According to DFT-HSE06, Sn5Se6 (C2/m) has an E_f of -0.36 eV/atom.
According to DFT-PBEsol, ReAlSi (I4mm) has an E_f of -0.52 eV/atom.
At the DFT-PBEsol level, monoclinic AgInSTe (Cc, monoclinic) shows an E_f of -0.31 eV/atom.
According to PBEsol+D3, cubic Mg₇In (Fm3̄m, cubic) has an E_f of -0.06 eV/atom.
At the DFT-HSE06 level, monoclinic Na₂YBiTeSe₃ (Pm, monoclinic) shows an E_f of -1.29 eV/atom.
At the DFT (LDA) level, RbZnP (P-6m2) shows an E_f of -0.46 eV/atom.
According to DFT-PBEsol, monoclinic ZnPbSn₂S₂Se₂ (P2/m, monoclinic) has an E_f of -0.40 eV/atom.
At the DFT-r2SCAN level, rhombohedral BaSrAgGe (R3m, rhombohedral) shows an E_f of -0.43 eV/atom.
At the MS1 level, SbSeS (Cm) (remark: doubtful: it includes the strain energy of another functional's geometry) shows an E_f of -0.15 eV/atom.
According to DFT-PBEsol, rhombohedral Ga₇P₃As₂Sb₂ (R3m, rhombohedral) has an E_f of -0.25 eV/atom.
At the mBEEF level, monoclinic BaNbSbO₆ (Cm, monoclinic) shows an E_f of -2.57 eV/atom.
At the vdW-DF-cx level, monoclinic AgBrCl (P2₁/m, monoclinic) shows an E_f of -0.45 eV/atom.
At the DFT (LDA) level, monoclinic RbK₂NaI₄ (P2/m, monoclinic) shows an E_f of -1.68 eV/atom.
At the BLYP level, InAlB2P4 (Pmm2) (remark: doubtful: it includes the strain energy of another functional's geometry) shows an E_f of -0.13 eV/atom.
According to vdW-DF2, monoclinic Na₂LiVS₂Se₂ (P2, monoclinic) has an E_f of -1.16 eV/atom.
At the OFR2 level, orthorhombic W₂IrPt (Cmmm, orthorhombic) shows an E_f of -0.23 eV/atom.
According to DFT-PBEsol, monoclinic K₂YSbTe₄ (P2/m, monoclinic) has an E_f of -0.95 eV/atom.
At the DFT-r2SCAN level, monoclinic Ca₂Au₂AsP (C2/m, monoclinic) shows an E_f of -1.00 eV/atom.
At the MS1 level, Tl5P3S3 (Pmm2) shows an E_f of 0.09 eV/atom.
At the mBEEF level, cubic LuNi₄Au (F4̄3m, cubic) shows an E_f of -0.41 eV/atom.
According to rMS-RPBEl, orthorhombic MgZn₃Se₃Te (Pmm2, orthorhombic) has an E_f of -0.71 eV/atom.
According to DFT-HSE06, La6Sb2Se3S (C2) has an E_f of -1.99 eV/atom.
According to DFT-PBEsol, monoclinic CuPt₇Ge₂ (Cm, monoclinic) has an E_f of -0.21 eV/atom.
According to optB88-vdW, trigonal ZrTi₄MoN₆ (P3m1, trigonal) (remark: doubtful: it includes the strain energy of another functional's geometry) has an E_f of -1.66 eV/atom.
According to HSE06+D3(BJ), monoclinic PtSeS (P2/m, monoclinic) (remark: doubtful: it includes the strain energy of another functional's geometry) has an E_f of -0.40 eV/atom.
According to r2SCAN+D3(BJ)-ATM, rhombohedral Zr₃Ti₃AgIn (R3, rhombohedral) has an E_f of -0.10 eV/atom.
At the DFT (LDA) level, trigonal diniobium carbide (P3̄m1, trigonal) (remark: doubtful: it includes the strain energy of another functional's geometry) shows an E_f of -0.52 eV/atom. In experiments on Nb2C (phase not stated), the formation enthalpy is -45.4 kcal/mol (298 K).
At the DFT-PBEsol level, trigonal SrPtTeO₆ (P312, trigonal) shows an E_f of -1.50 eV/atom.
At the DFT (LDA) level, trigonal AlAsSiS (P3m1, trigonal) (remark: doubtful: it includes the strain energy of another functional's geometry) shows an E_f of -0.53 eV/atom.
According to DFT-r2SCAN, K4Pb2BiSb3 (Cm) has an E_f of -0.35 eV/atom.
According to DFT-r2SCAN, orthorhombic La₅Al (Cmmm, orthorhombic) has an E_f of -0.12 eV/atom.
At the DFT-PBEsol level, monoclinic MgCd₂SbClI₂ (Pm, monoclinic) shows an E_f of -0.71 eV/atom.